1. Ti-Ir-Pd compound Ti6IrPd (Pm-3): rSCAN DOS near EF (about ±0.2 eV) 1.362 states/eV per atom